According to RPBE//rev-vdW-DF2, the reaction RuO(dmbd)* → Ru(dmbd)* + O* on Ru(10-15) (dmbd: 2,3-dimethylbutadiene) (remark: this method puts whole depositions too far uphill) has an energy of reaction with all species adsorbed separately of -0.51 eV.
According to HSE06 hybrid DFT, polar orthorhombic (Pca21) HfO2 with Sc on 12.5% of the cation sites and Nb on 12.5% of the cation sites (stress-free, one quasi-random Hf24Sc4Nb4O64 cell, single domain, axis 1 the long one and 3 along the polarization as counted from fluorite) (remark: not checked against measurements) has a stiffness tensor element c$_{44}$ of 93 GPa, a stiffness tensor element c$_{55}$ of 81 GPa and a stiffness tensor element c$_{66}$ of 125 GPa.
At the transition-state theory on RPBE//r²SCAN+rVV10 level, the reaction H2O(g) → OH* + H* (dissociative adsorption; OH goes to the Ga atom and H to the N atom) at two bonded surface atoms (bare Ga and bare N) on GaN(11-20) surface without adsorbates (1.14 nm² cell) (remark: r2SCAN+rVV10 missed its lab check on barriers) shows a log10(rate/s⁻¹) per free site from the gas at 1 Torr, 700 °C of 1.8, a log10(rate/s⁻¹) per free site from the gas at 1 Torr, 900 °C of 2.0, a log10(rate/s⁻¹) per free site from the gas at 1 Torr, 1100 °C of 2.1, a common logarithm of the rate constant in s⁻¹ for the adsorbed reactant to cross the barrier at 700 °C of 8.6, a common logarithm of the rate constant in s⁻¹ for the adsorbed reactant to cross the barrier at 900 °C of 9.4 and a common logarithm of the rate constant in s⁻¹ for the adsorbed reactant to cross the barrier at 1100 °C of 10.0.
At the DD-RSH-CAM + a hydrogenic model with r²SCAN's band mass level, an interstitial tantalum atom (Ta$_{\mathrm{i}}$) in ordered InAs$_{0.25}$P$_{0.75}$ in P-43m, #215 (an ordered alloy) (remark: a lower state may be missing; spin-orbit coupling matters here, and is left out; less sure for a partly filled d or f shell; this method missed its lab check) shows a (1+/0) charge transition level above the VBM of 1.18 eV and a (1+/0) charge transition level below the CBM of 0.00 eV.
At the r²SCAN+rVV10 level, the reaction Si-N + H2O → Si-OH + H-N of one molecule with one Si-N bond in amorphous-phase Hf$_2$Si$_2$O$_5$N$_2$ (at one 1.78 Å bond picked for a low transition state and for a low product, with the attacked Si bonded to 3 O and 1 N, and the leaving N to 3 Si at angles of 116° and 120° to the bond, at the transition state) (remark: a learned potential made the glass) shows a Bader effective charge of the Si being attacked of 3.20 e, an AIM charge on the departing nitrogen atom of -2.21 e, a Bader charge on the O atom of the molecule of -1.46 e and a Bader charge of the transferred hydrogen of 0.68 e.
At the harmonic transition-state theory on RPBE//rev-vdW-DF2 level, the reaction MoO2(acac)2* → MoO2(acac)* + acac* on Mo(321) (acac: acetylacetonate) (remark: the barrier may be far too high, as the path may not begin at the reactant's lowest pose; the saddle is mainly another motion than the bond's breaking) shows a log10(k$_1$/s⁻¹), forward step, T = 200 °C of 0.4, a log10(k$_1$/s⁻¹), forward step, T = 300 °C of 2.6, a log10(k$_1$/s⁻¹), forward step, T = 400 °C of 4.0, a log10 k$_b$ (s⁻¹ per site, unit coverages) at 300 °C of -11.6 and a log₁₀ of the surface reaction probability per collision from the gas phase at 300 °C of 0.0.
According to r²SCAN + Landauer transport, C at the Σ3 (111)[1-10] symmetric tilt grain boundary in bcc W (interstitial, 1.44 solute atoms per nm²) (remark: this method missed its lab check on pure metals' clean boundaries; may not be converged) has a ΔRA relative to the clean boundary of -0.11 fΩ m², an area-specific resistance of 1.36 fΩ m², a mean electron reflectivity of 53.5 % and a Landauer G/A of 0.3930 ×10¹⁵ S/m².
According to ωB97M-V//ωB97X-D3(BJ), gaseous CH3OSi(CH3)2OSi(CH3)2OCH2 (remark: not checked against measurements) has an adiabatic electron affinity (rearranged anion) of 1.51 eV.
At the ωB97M-V//ωB97X-D3(BJ) level, the gas-phase dissociation SiMe3(OEt)⁺ → SiMe3 + OEt⁺ (rearranged) (remark: not checked against measurements) shows a 0 K dissociation energy of 2.19 eV.
According to B2GP-PLYP-D3(BJ)//ωB97X-D3(BJ), gaseous In(hmds) (name: (bis(trimethylsilyl)amido)indium) (remark: not checked against measurements) has a vertical ionization energy of 8.11 eV, an AIE of 7.65 eV, an EA_v of 0.07 eV, an adiabatic electron affinity E$_{ea}$ of 0.30 eV and an anion vertical detachment energy of 0.43 eV.
At the r²SCAN ΔSCF on r²SCAN+rVV10 geometries level, a surface Hf atom (bonded to 6 O, and to Cl of the adsorbate; 1.5 Å below the adsorbate-free surface's top heavy atom) beside reacted HCl (split into Cl (on Hf) and H (on O)) on hydroxyl-covered monoclinic HfO$_2$(-111) with OH densities of 2.3 nm⁻² (terminal) and 2.3 nm⁻² (bridging) (coverage 0.76 per nm²) (remark: its lab check passed, but had no case like this; other products may be lower; less sure for a transition metal in a compound) shows a Hf 4f7/2 core-level shift with respect to the substrate line of 0.08 eV, a Hf 4f7/2 initial-state shift vs. the substrate line of 0.01 eV and a core-hole screening contribution to the Hf 4f7/2 BE shift relative to the substrate signal of 0.07 eV.
According to RPBE on rescaled r²SCAN geometries, a free-standing [100] NW (diameter 0.78 nm) of CoSi (cobalt monosilicide) in P2$_1$3, #198 (20 atoms per repeat, as Co10Si10) (remark: not checked against measurements) has an excess energy with respect to bulk at 0 K of 0.686 eV per atom and an energy relative to bulk, normalised to the nominal surface area (T = 0 K) of 1.98 J m⁻².
According to HSE06 hybrid DFT, Si,Sn-codoped polar orthorhombic HfO$_2$ (Pca2₁) with 3.12% Si and 3.12% Sn on the cation sites (stress-free, one quasi-random Hf30SiSnO64 cell) (remark: not checked against measurements) has a mean electronic dielectric constant of 4.37.
According to ωB97M-V//ωB97X-D3(BJ), the gas-phase ion-pair dissociation e⁻ + ReOCl$_3$ → ReCl$_3$⁺ + O⁻ + e⁻ (remark: not checked against measurements) has a thermochemical threshold at 0 K of 13.00 eV.
According to r²SCAN+rVV10+SOC, Fe_Hf in free-standing monolayer 1T-HfS$_2$ (remark: such values missed their lab check) has a (2+/1+) charge transition level above the VBM of -0.99 eV, a (2+/1+) charge transition level below the CBM of 2.55 eV, a CTL (+2/+1) w.r.t. vacuum of -7.63 eV, a (1+/0) charge transition level above the VBM of -0.06 eV, a (1+/0) charge transition level below the CBM of 1.62 eV and a CTL (+1/0) w.r.t. vacuum of -6.70 eV.
At the scalar-relativistic r²SCAN level, an isolated neutral Fe–Hf atom pair (lowest electronic state found, positive if the Hf end is positive) shows a dipole moment at R = 0.3 Å of -0.81 D, a dipole moment at R = 0.35 Å of 0.80 D, a dipole moment at R = 0.4 Å of -0.15 D, a dipole moment at R = 0.45 Å of -1.45 D, a dipole moment at R = 0.5 Å of -0.78 D and a dipole moment at R = 0.6 Å of 0.34 D.
At the DD-PBE0 on HSE06 geometries level, the lithium–vacancy complex (Li$_{\mathrm{Zn}}$–V$_{\mathrm{O}}$) in InGaZnO$_4$ (IGZO) in P2/m, #10 (Ga and Zn ordered in rows, charge 0, spin 1/2, on the O site with 3 In and 1 Zn at a mean 2.12 Å, about Cs symmetry) (remark: this charge is never the stable one) shows a spin population summed over all Ga atoms of 0.02 electrons, a spin population summed over all In atoms of 0.47 electrons, a spin population summed over all Li atoms of 0.04 electrons, a spin population summed over all O atoms of 0.45 electrons and a spin population summed over all Zn atoms of 0.01 electrons.
According to harmonic transition-state theory on RPBE//rev-vdW-DF2, the reaction CCCC* → CCC* + C* on Al-terminated Al3Ti(110) (remark: the surface itself rearranges) has a log10(k$_1$/s⁻¹), forward step, T = 200 °C of 7.1, a log10(k$_1$/s⁻¹), forward step, T = 300 °C of 8.2, a log10(k$_1$/s⁻¹), forward step, T = 400 °C of 8.9 and a log10 k$_b$ (s⁻¹ per site, unit coverages) at 300 °C of 0.8.
According to rev-vdW-DF2, SiHN(CH$_3$)$_2$* → N(CH$_3$)$_2$* + SiH* on Ni-terminated δ-Ni$_2$Si(100) (b < a < c) (remark: this method missed its lab check) has a forward activation barrier from the adsorbed reactant of 1.09 eV.
According to rev-vdW-DF2, one Ti atom filling a single Ta vacancy 1.2 Å beneath the Si-terminated (10-12) facet of TaSi$_2$ has a vertical position of Ti above the clean surface's outermost atoms of -1.18 angstrom, a Δr(Ti) relative to the lattice site of 0.03 angstrom, a minimum Ti–Si interatomic distance of 2.55 angstrom, a QTAIM charge of Ti of 1.14 e and a maximum atomic displacement d$_{max}$ in the host of 0.06 angstrom.
At the transition-state theory on HSE06-D3(BJ)//r²SCAN+rVV10 level, the reaction O-H* + InMe3 → O-InMe2* + CH4 (InMe3 = trimethylindium) at a full inhibitor layer of (dimethylamino)trimethylsilane (bound by SiMe3(NMe2) + H* → SiC3H9* + C2H7N; 2.8 per nm²), less one molecule per cell, on amorphous SiO$_2$ with 4.1 OH/nm² (1.45 nm² cell, gas at 10 Pa) (remark: not checked against measurements; one patch of a glass that a learned potential made; the slab has a lower form; with estimated vibrations) shows a log10 of the net turnover frequency in s⁻¹ at 150 °C, neglecting competing reactions of -3.0, a log10 of the net turnover frequency in s⁻¹ at 250 °C, neglecting competing reactions of -2.8 and a log10 of the net turnover frequency in s⁻¹ at 350 °C, neglecting competing reactions of -2.6.
According to r²SCAN+rVV10, tetragonal (P4mm) KNbO$_3$(001) sandwiched between short-circuited Rh(001) electrodes (17 cation planes thick, ending in NbO2, fcc Rh strained to fit the film, abrupt single-domain model, planes counted from the interface that the polarization points away from) (remark: not checked against measurements) has an average Bader charge of the cations in cation plane 13 of 2.85 e, an average Bader charge of the cations in cation plane 14 of 0.83 e, an average Bader charge of the cations in cation plane 15 of 2.84 e, an average Bader charge of the cations in cation plane 16 of 0.83 e and an average Bader charge of the cations in cation plane 17 of 2.44 e.
At the B2GP-PLYP-D3(BJ)//ωB97X-D3(BJ) level, the gas-phase dissociation MoCl5(NHtBu) → MoCl5 + NHtBu (remark: not checked against measurements; the neutral has a lower form) shows a bond dissociation energy at 0 K of 1.92 eV.
At the r²SCAN on HSE06 geometries level, iron at the titanium position (Fe$_{\mathrm{Ti}}$) in anatase titania in I4$_1$/amd, #141 (charge +2, spin 2, about Cs symmetry, nucleus: Fe with 6 O at 1.78 to 1.90 Å, part of the defect and with the most spin) (remark: a lower, rearranged state exists) shows a ∫(ρ↑ − ρ↓) dV over the atom's Voronoi cell of 2.425 electrons.
At the r²SCAN+rVV10 level, monoclinic P21/c Hf$_{0.5}$Zr$_{0.5}$O$_2$ with 3.12% cation-site Mg doping and 1.56% of O sites vacant for charge compensation (clamped to the polar phase's (001) plane at +2% biaxial strain, in its own lowest orientation, one quasi-random Zr16Hf15MgO63 cell) shows an average Born effective charge of Mg of 2.26 e, an average Born effective charge of Hf of 5.15 e, an average Born effective charge of Zr of 5.23 e and an average Born effective charge of O of -2.59 e.
At the r²SCAN+rVV10 level, the NH$_3$/IrO$_2$(110) adsorption system with a bare substrate (coverage 0.83 per nm², intact) (remark: the thin slab distorts) shows a shortest adsorbate–surface N–Ir distance of 2.07 angstrom, a shortest N-H···O hydrogen bond length, from adsorbate H to acceptor O of 2.10 angstrom and a largest change in N-H bond length on adsorption of 0.015 angstrom.
At the r²SCAN+rVV10 level, HCOOH on Si(100)-(2×1) with each dimer atom capped by a single H (coverage 0.85 per nm², intact) (remark: at best metastable, as a reacted form is lower in r2SCAN+rVV10) shows a shortest nonbonded H···H distance between adsorbate and surface of 1.77 angstrom, a largest change in C-O bond length on adsorption of -0.012 angstrom, a largest change in O-H bond length on adsorption of 0.007 angstrom and a largest change in C-H bond length on adsorption of 0.000 angstrom.
According to RPBE//rev-vdW-DF2, the reaction RhO(EtCp)* → Rh(EtCp)* + O* on Rh(111) has a forward activation barrier from the adsorbed reactant of 0.12 eV.
According to r2SCAN meta-GGA, interstitial Pd in B-Ta2O5 in C2/c (remark: this charge state isn't settled) has a Q$_{Bader}$(Pd), q = +2 of 1.02 e.
At the r²SCAN-D4//ωB97X-D3(BJ) level, the gas-phase ion-pair formation e⁻ + RhCp(C2Me2)(CO) → RhCp(CO)⁻ + MeC≡CMe⁺ + e⁻ (C2Me2: 2-butyne) (remark: not checked against measurements) shows a thermochemical threshold at 0 K of 9.40 eV.
According to RPBE//rev-vdW-DF2, the H-elimination step cyclo[C(CHCH$_3$)CHCHCHCH]* → cyclo[C(CHCH$_2$)CHCHCHCH]* + H* on an IrAl(110) slab with Al/Ir termination has a forward activation barrier from the adsorbed reactant of 0.81 eV and a transition-state level on the energy profile, with the gas-phase reactant as zero of -0.06 eV.
At the r²SCAN+SOC level, ZrSi2-type hafnium disilicide (r2SCAN structure, axes c < a < b) shows a ρλ along the a axis at constant λ of 20.4 ×10⁻¹⁶ Ω m², a ρ₀λ product along b (constant mean free path approximation) of 41.4 ×10⁻¹⁶ Ω m², a ρλ along the c axis at constant λ of 16.6 ×10⁻¹⁶ Ω m² and a ρλ (constant λ, from direction-averaged σ) of 22.5 ×10⁻¹⁶ Ω m².